Compound; Symmetry; System; Method; Remark; Result
PbSrTeO6; P312, #149; -; DFT-PBEsol; without LO-TO splitting; highest optical phonon frequency at Γ 650 1/cm
NiInF6; R-3, #148; -1.5% strain applied along the [0001] axis; PBEsol+DMFT; -; "largest long-lived d-shell local moment in the paramagnetic state 2.811 μB; maximum instantaneous local moment of a d shell 2.841 μB"